Calculated properties

At the HSE06 level, orthorhombic tridymite (silicon dioxide) [C222₁] (+1.6% uniaxial strain along [100], other dimensions held) shows a ⟨d_NN⟩ of 1.605 angstrom, a minimum distance from Si to its nearest neighbors of 1.600 angstrom and a longest Si–X distance (X = first-shell neighbor) of 1.611 angstrom.
At the r2SCAN level, Hg₄Se₃Te [Pmm2] shows a mass density of 7.822 g cm⁻³, a ⟨d_NN⟩ of 2.699 angstrom, a unit-cell edge length a of 4.443 angstrom, a b-axis length of 8.892 angstrom, a lattice parameter c of 6.271 angstrom and an average distance from the Hg site to its 4 nearest neighbors of 2.721 angstrom.
At the r²SCAN+rVV10 level, HfSnSe4 [P2/m] shows an electronic DOS in a window of about ±0.4 eV centered on the Fermi energy of 0.209 states/eV per atom.
According to r2SCAN, rock salt indium monoselenide has a volume of 25.3 Å3/atom.
At the SevenNet-l3i5 (machine-learned potential) level, Hf₂CuSn [P4/mmm] (remark: without LO-TO splitting) shows a highest optical phonon frequency at Γ of 170 cm-1.
At the AM05 level, CsSn₄Bi₃ [P4/mmm] shows a volume of 37.2 Å3/atom.
At the GFN1-xTB (tight binding) level, B₂AsP [P4̄m2] shows a mixing energy relative to BP and BAs in the F4̄3m structure of 14.89 meV atom⁻¹.
According to PBEsol+D3(BJ), KCdP [P63/mmc] has a conduction-band effective mass of 0.06 m0.
At the rVV10 level, SnBrI [C2/m] shows a calculated lowest direct bandgap of 1.692 eV.
According to EAM (force field), Co₂Cu₅Ni [P2/m] has a volume of 11.5 Å3/atom.
According to PBEsol, CsRb₃Cu₂O₄ [Amm2] has a total magnetic moment per atom of 0.20 μB per atom.
At the DD-r²SCANH level, KMgSb [P4/nmm] shows a calculated band-gap energy of 2.29 eV.
According to r2SCAN, Sn4SiGe3 [Pmm2] has a lowest ω_opt(Γ) (< 0 if imaginary) of 34.75 cm-1.
According to r2SCAN, Al7P2As4Sb [R3m] has a conduction-band effective mass of 0.33 m0.
According to PBEsol+SOC, zinc blende SnGe has a volume of 28.8 Å3/atom.
At the PET-OMAD-S (machine-learned potential) level, K4TeSe [P4/mmm] shows a G_Hill of 8.00 GPa, a Young's modulus E in the Hill approximation of 20.41 GPa, a c11 of 24.37 GPa, a c12 of 10.78 GPa, a c13 of 9.77 GPa and a c33 of 26.95 GPa.
According to GFN1-xTB (tight binding), B₂NP [R3m] (+4.5% biaxial strain in the (10-10) plane, other dimensions held) has an E_strain of 61.23 meV atom⁻¹ and an avg. in-plane stress (+ = tension) of 22.27 GPa.
At the PET-OMat-S (machine-learned potential) level, CdZnTe₂ [Pmm2] (-2% biaxial strain in the (001) plane) shows an E_strain of 3.927 meV atom⁻¹ and an avg. in-plane stress (+ = tension) of -0.974 GPa.
According to SCAN, V2Ru [P-3m1] has a ΔH_f of -0.43 eV atom⁻¹.
At the r2SCAN level, strontium aluminosilicate (SrAl₂Si₂O₈) [P3̄] (on the lattice of BaAl2Si2O8) (remark: without LO-TO splitting) shows a highest optical phonon frequency at Γ of 1149 cm-1.
According to LDA, ZnSiAs2 [R3m] (at 6 GPa) (remark: without LO-TO splitting) has a highest optical phonon frequency at Γ of 467 cm-1.
At the PET-OMAD-S (machine-learned potential) level, HfTaTi2N4 [Cmmm] shows a ΔH_f of -1.75 eV atom⁻¹.
According to r²SCAN+SOC, Ba₃Ca₂As₄ [C2/m] (remark: doubtful: the gap is so narrow that the bands may be crossed or inverted) has a calculated lowest direct bandgap of 0.086 eV.
At the r2SCAN level, LaTaGe [P4/nmm] (on the lattice of LaZrGe) shows a calculated band-gap energy of 0.00 eV.